Calculated properties

Compound & System & Theory & Remark & Result \\
\hline
amorphous In-Ga oxide (In:Ga = 1:2) & O atom (neighbours Ga at 1.86 Å (which has 4 O), In at 2.02 Å (4 O), In at 2.34 Å (5 O); 1.7 Å from the defect) at an O vacancy (charge +2; the missing O was bonded to 2 In and 1 Ga; nearest metals In at 1.6 Å, Ga at 2.6 Å, In at 2.6 Å, Ga at 3.1 Å and Ga at 3.6 Å) & HSE06 on r²SCAN geometries & such values missed their lab check; a learned potential made the glass; includes a lasting rearrangement of the glass & ¹⁷O quadrupole coupling constant (C_Q) 7.44 MHz; asymmetry parameter η of the electric field gradient tensor 0.24 \\
amorphous ternary oxide containing indium and gallium in a mole ratio of 2 to 1 & O atom (bonded to 4 In; 3.90 Å from the defect) at interstitial H (charge +1; as a hydroxyl; nearest metals In at 2.5 Å, In at 2.6 Å, Ga at 2.6 Å, In at 3.0 Å and In at 3.3 Å) & r2SCAN & such values missed their lab check; a learned potential made the glass & ¹⁷O quadrupole coupling constant (C_Q) 2.05 MHz; asymmetry parameter η of the electric field gradient tensor 0.24 \\
a-In–Ga–Zn–O with cation ratio In:Ga:Zn = 2:3:1 & O atom (bonded to 2 Ga and 1 Zn; 3.74 Å from the defect) at an O vacancy holding two H (charge +2; as one H on metal and a hydroxyl; the missing O was bonded to 1 In, 2 Ga and 1 Zn; nearest metals Ga at 1.8 Å, Ga at 2.3 Å, In at 2.4 Å, Zn at 2.8 Å and Ga at 3.4 Å) & HSE06 on r²SCAN geometries & such values missed their lab check; a learned potential made the glass & ¹⁷O quadrupole coupling constant (C_Q) 4.71 MHz \\
a-In–Ga–Zn–O with cation ratio In:Ga:Zn = 2:1:3 & O atom (bonded to 1 In and 3 Zn at 1.95 to 2.20 Å), sample 4, generated by quenching, no defect introduced & r²SCAN with semicore states & such values missed their lab check; a learned potential made the glass & ¹⁷O quadrupole coupling constant (C_Q) -3.37 MHz \\
amorphous ternary oxide containing indium and gallium in a mole ratio of 1 to 5 & O atom (neighbours Ga at 1.81 Å (which has 4 O), Ga at 1.91 Å (4 O), Ga at 2.01 Å (6 O); 3.63 Å from the defect) at an O vacancy (charge 0; the missing O was bonded to 3 Ga; nearest metals Ga at 1.4 Å, Ga at 1.8 Å, Ga at 2.2 Å, Ga at 3.4 Å and Ga at 3.4 Å) & LAK on r²SCAN geometries & such values missed their lab check; a learned potential made the glass & ¹⁷O quadrupole coupling constant (C_Q) 5.22 MHz; asymmetry parameter η of the electric field gradient tensor 0.55 \\
amorphous ternary oxide containing gallium and zinc in a mole ratio of 2 to 1 & O atom (bonded to 1 Ga and 2 Zn; 2.85 Å from the defect) at interstitial H (charge +1; as a hydroxyl; nearest metals Zn at 2.4 Å, Ga at 2.4 Å, Ga at 2.5 Å, Zn at 2.6 Å and Ga at 2.7 Å) & HSE06 on r²SCAN geometries & such values missed their lab check; a learned potential made the glass; the sign means little, as η is near 1 & ¹⁷O quadrupole coupling constant (C_Q) 4.45 MHz \\
amorphous Ga-Zn oxide (Ga:Zn = 5:1) & O atom (bonded to 3 Ga at 1.90 to 1.96 Å), defect-free, quenched sample 3 & LAK on r²SCAN geometries & such values missed their lab check; a learned potential made the glass & ¹⁷O quadrupole coupling constant (C_Q) -4.56 MHz \\
a-In–Ga–Zn–O with cation ratio In:Ga:Zn = 3:2:1 & O atom (bonded to 3 In and 1 Zn; 2.61 Å from the defect) at an O vacancy holding one H (charge -1; as H on metal; the missing O was bonded to 2 In and 1 Ga; nearest metals In at 1.9 Å, In at 2.1 Å, Ga at 2.4 Å, Ga at 3.3 Å and Ga at 3.4 Å) & LAK on r²SCAN geometries & such values missed their lab check; a learned potential made the glass; it may ionize in a larger cell; metals trap two of the electrons, and in HSE06 such forms are almost never as stable as charge +1 & ¹⁷O quadrupole coupling constant (C_Q) 1.71 MHz \\